DFT results

formula & symmetry & case & functional & remark & result \\
\hline
elementary step RuO$_2$* → RuO* + O* on N-covered Ru(0001) with 5.9 preadsorbed N atoms per nm² & - & slab cell with a surface area of 1.02 nm² & r²SCAN+rVV10//rev-vdW-DF2 & this method puts whole depositions too far uphill & reaction energy (each species adsorbed separately) -0.45 eV \\
the aqueous conversion of [Zn(C3H5O3)(H2O)5]⁺ (octahedral, singlet, ligand bound by 1 carboxyl O, protonated at alcohol O) to [Zn(C3H5O3)(H2O)4]⁺ (octahedral, singlet, ligand bound by 1 alcohol OH and 1 carboxyl O, protonated at coordinated alcohol O) & - & balanced by liquid water; ligand, in any protonation state: L-lactate & LC-ωPBE-D3(BJ)/SMD//B3LYP-D4 with no outer waters & not checked against measurements & standard Gibbs energy change at 25 °C -12.4 kJ/mol \\
Al substituting for one Si atom at a depth of 0.4 Å in Si-terminated NbSi$_2$(10-12) & - & - & BEEF-vdW on rescaled rev-vdW-DF2 geometries & the same calculation in rev-vdW-DF2 missed its lab check on pure metals & substitution energy (Al taken from solid Al, Si returned to solid Si) 0.36 eV; segregation energy (from the like site 4.1 Å deep, negative if this site is favored) 0.01 eV \\
CO⁺ + InCl$_3$ + 2e⁻ fragmentation channel of gas-phase InCl$_3$(CO) under electron impact & - & - & PBE0-D3(BJ)//ωB97X-D3(BJ) & not checked against measurements & thermochemical threshold energy at 0 K 14.34 eV \\
free-standing (001) slab of polar orthorhombic (Pca21) Hf$_{0.5}$Zr$_{0.5}$O$_2$ with 4 cation layers & - & polar along c, alternating Hf/Zr cation planes, 26 Å² surface cell with 2 O per face exchanged for 2 F each, faces named after the polarization direction as cut & r²SCAN+rVV10 & not checked against measurements; the film left that phase as it relaxed, and what it became depends on the search & mean bond length of F bound to 2 cations (at the polarization's negative face) 2.11 Å; mean Bader charge of F bound to 2 cations (at the polarization's negative face) -0.75 e; mean bond length of O bound to 3 cations (at the polarization's negative face) 2.07 Å; mean Bader charge of O bound to 3 cations (at the polarization's negative face) -1.29 e \\
the aqueous cleavage of the Ge-O bond of Ge(OH)3-OSi(OH)3 (a cluster model of SiGe's oxide) by HCl & - & 3 further explicit waters, etchant at 1 mol/L, its parts already together, associative path & ωB97M-V/SMD//B3LYP-D4 & this method missed its lab check & electronic energy of the product complex relative to the separated reactants -56.6 kJ/mol \\
reaction MoF6* + Si* → MoF5* + SiF* on Si-terminated hexagonal MoSi2(10-11) & - & - & RPBE//rev-vdW-DF2 & the surface itself rearranges; a lower path, on which other bonds change too, may exist; only an estimate, as no saddle converged; further bonds break past the saddle & activation barrier from the separately adsorbed reactants 1.17 eV \\
monoclinic HfO2 & P21/c & Ti on Hf's site next to interstitial H, charge 0, spin 1/2, about C1 symmetry, nucleus: Ti with 7 O at 2.08 to 2.20 Å and 1 H at 2.20 Å, part of the defect and with the most spin & DD-PBE0 on HSE06 geometries & not checked against measurements & quadrupole coupling eQVzz/h of ⁴⁷Ti 51.6 MHz \\
amorphous In-Ga-O with In:Ga = 1:1 & - & O atom (bonded to 2 In and 1 Ga; 2.35 Å from the defect) at an O vacancy (charge +2; the missing O was bonded to 2 In and 1 Ga; nearest metals In at 2.1 Å, Ga at 2.5 Å, In at 2.6 Å, In at 3.2 Å and In at 3.3 Å) & DFT-r2SCAN & such values missed their lab check; a learned potential made the glass; includes a lasting rearrangement of the glass & quadrupole coupling C_Q of ¹⁷O 5.12 MHz; field-gradient asymmetry η 0.45 \\
chain-C6 adsorbed on Si-terminated TaSi2(10-12) & - & chain-C6: a chain of bare carbon atoms & rev-vdW-DF2 & this method missed its lab check & formation energy (against CH4(g) and H2(g)) 8.78 eV \\
Pca2₁ HfO$_2$ with 6.25% Nd on cation sites, compensated by vacancies on 1.56% of O sites & - & (001) film with ε$_{xx}$ = ε$_{yy}$ = -2% in the film plane, one quasirandom Hf$_{30}$Nd$_2$O$_{63}$ supercell, monodomain, index 1 for the long axis, index 3 for the polarization direction relative to fluorite & DFT-r2SCAN & not checked against measurements & piezoelectric constant e33 -0.82 C/m²; piezoelectric constant e31 -1.02 C/m²; piezoelectric constant e32 -1.54 C/m²; piezoelectric constant e15 -0.08 C/m²; piezoelectric constant e24 0.74 C/m² \\
alpha-Al$_2$O$_3$ & R-3c & Al-site Os (OsAl), net spin moment: 1 μB for charge -2, 0 μB for charge -3 & DFT-r2SCAN & one charge is never the lowest (negative U); such energies were too low in their lab check & vertical photoionization energy (electron release from charge -3) 3.53 eV; vertical emission energy if radiative (hole capture at charge -3) 3.62 eV \\
InCl3 adsorbed on a free monolayer of MoS2 & - & coverage 0.72 per nm², intact & ωB97M-V//r²SCAN+rVV10 & not checked against measurements; counts from the monomer, though the vapour can be largely dimers & adsorption energy (negative if bound) -0.83 eV \\
gaseous WO(NMe2)⁺ & - & singlet, cation of: (dimethylamido)oxotungsten & B2GP-PLYP-D3(BJ)//ωB97X-D3(BJ) & a ground state's spin is unsure & electronic energy of the triplet relative to the singlet 0.02 eV \\
hydrogen transfer from adsorbed SiH$_3$OCH(CH$_2$N(CH$_3$)$_2$)(CH$_3$) to the Si-terminated (111) face of NiSi$_2$ (forming SiH$_2$OCH(CH$_2$N(CH$_3$)$_2$)(CH$_3$)* + H*) & - & - & harmonic transition-state theory on rev-vdW-DF2 & this method missed its lab check on barriers; it probably has a faster way to split & log10 of the forward rate constant in s⁻¹ (200 °C) 4.5; log10 of the forward rate constant in s⁻¹ (300 °C) 5.8; log10 of the forward rate constant in s⁻¹ (400 °C) 6.8; log10 of the backward rate constant in s⁻¹ (300 °C, per site at unit coverages) -1.1; log10 of the reaction probability per collision from the gas (300 °C) -5.1 \\
B-doped layered hexagonal Al$_{0.67}$Sc$_{0.33}$N (8.33% of cation sites, layers held flat) & - & ε$_{xx}$ = ε$_{yy}$ = +3% referred to the wurtzite phase's (0001) plane, one SQS realization, Al$_{28}$Sc$_{16}$B$_4$N$_{48}$ & DFT-PBEsol & not checked against measurements & lattice constant a 3.350 Å; lattice constant c 4.416 Å \\